Computed values

According to r²SCAN+SOC, Mg$_2$ScPb (P4/mmm, tetragonal) has a formation energy from the elements of -0.32 eV per atom. According to HSE, BaSiN2 (Cmce) has a formation energy from the elements of -1.23 eV per atom. At the r²SCAN level, Al$_7$P$_3$AsSb$_3$ (R3m, rhombohedral) shows a formation energy from the elements of -0.45 eV per atom. At the r²SCAN+rVV10 level, CuGaSn (F$\bar{4}$3m, cubic) shows a formation energy from the elements of -0.01 eV per atom. At the MACE-MPA-0 (machine-learned potential) level, AgHfNbO$_5$ (C2/c, monoclinic) shows a formation energy from the elements of -2.56 eV per atom. At the MACE-MPA-0 (machine-learned potential) level, Nb$_2$CuGe (P4/mmm, tetragonal) shows a formation energy from the elements of -0.16 eV per atom. According to MACE-MPA-0 (machine-learned potential), ZnSiO3 (P-1) has a formation energy from the elements of -2.27 eV per atom. In experiments on ZnSiO3 (phase not stated), the formation enthalpy is -1260 kJ/mol, or -2.612 eV/atom (298 K). According to r²SCAN, Ag$_2$HgGeS$_2$TeSe (P1, triclinic) has a formation energy from the elements of -0.24 eV per atom. At the OFR2 level, CrMn$_2$Ru (Fm$\bar{3}$m, cubic) (remark: doubtful) shows a formation energy from the elements of 0.00 eV per atom. At the GGA-PBEsol level, Zn$_2$SnSe$_3$S (Cm, monoclinic) shows a formation energy from the elements of -0.53 eV per atom. At the WC level, RbNbS$_2$ (P$\bar{6}$m2, hexagonal) (remark: doubtful: it includes the strain energy of another functional's geometry) shows a formation energy from the elements of -1.36 eV per atom. According to rMS-RPBEl, Be$_2$Cd$_3$STe$_4$ (R3m, rhombohedral) has a formation energy from the elements of -0.32 eV per atom. According to LDA, AgCuZnSnTe4 (I-4) (remark: doubtful: it includes the strain energy of another functional's geometry) has a formation energy from the elements of -0.13 eV per atom. According to r²SCAN+rVV10, HfZrMoAu (F$\bar{4}$3m, cubic) has a formation energy from the elements of -0.28 eV per atom. At the rev-vdW-DF2 level, FrRb2Ag3Sb2 (R-3m) shows a formation energy from the elements of -0.34 eV per atom. According to rVV10, ordered TlCl$_{0.4}$Br$_{0.6}$ (C2/m, monoclinic) (remark: doubtful: it includes the strain energy of another functional's geometry) has a formation energy from the elements of -1.09 eV per atom. At the r²SCAN+D3(BJ) level, MgTaVO2F8 (Cm) shows a formation energy from the elements of -3.25 eV per atom. At the GGA-PBEsol level, TiIrPdCu (F-43m) shows a formation energy from the elements of -0.48 eV per atom. According to AM05, ordered Sr$_{0.5}$Ca$_{0.5}$LaPd$_2$As$_2$ (C2/m, monoclinic) (remark: doubtful: it includes the strain energy of another functional's geometry) has a formation energy from the elements of -1.10 eV per atom. At the GGA-PBEsol level, HfAu$_2$In (P4/mmm, tetragonal) shows a formation energy from the elements of -0.38 eV per atom. At the OFR2 level, Sc2Si3Ge (R-3m) shows a formation energy from the elements of -0.21 eV per atom. At the MS0 level, BaZn$_2$Pb$_3$S$_6$ (C2/m, monoclinic) (remark: doubtful: it includes the strain energy of another functional's geometry) shows a formation energy from the elements of -0.71 eV per atom. At the optB88-vdW level, ZrV3C4 (Pm-3m) shows a formation energy from the elements of -0.50 eV per atom. According to r²SCAN+rVV10, ZnNi2Ga (P4/mmm) has a formation energy from the elements of -0.33 eV per atom. According to r²SCAN, Rh$_8$CuAu (P4/m, tetragonal) has a formation energy from the elements of 0.08 eV per atom. At the HSE level, KLaTi$_2$O$_6$ (P4/mmm, tetragonal) shows a formation energy from the elements of -3.24 eV per atom. At the r²SCAN+SOC level, Ca$_4$LaYN$_4$ (P2/m, monoclinic) (remark: doubtful: it includes the strain energy of another functional's geometry) shows a formation energy from the elements of -1.21 eV per atom. According to BLYP, PdPt$_5$ (C2/m, monoclinic) has a formation energy from the elements of -0.02 eV per atom. At the BEEF-vdW level, Ga$_3$ScO$_6$ (R$\bar{3}$, rhombohedral) shows a formation energy from the elements of -2.16 eV per atom. At the rev-vdW-DF2 level, CaBiS$_2$Br (C2/m, monoclinic) shows a formation energy from the elements of -1.41 eV per atom. According to r²SCAN, Sn$_3$Se$_2$Te (P2$_1$/m, monoclinic) has a formation energy from the elements of -0.35 eV per atom. According to HSE, Li$_4$SrAs$_2$ (R$\bar{3}$m, rhombohedral) has a formation energy from the elements of -0.97 eV per atom.